DFT (r2SCAN) run on Ru2Ir3B3 (P3m1, No. 156), (10-11) face finished: surface energy = 2.33 J/m²
DFT (r2SCAN) run on Y2BeSi (Amm2, No. 38) finished: energy of formation = -0.53 eV per atom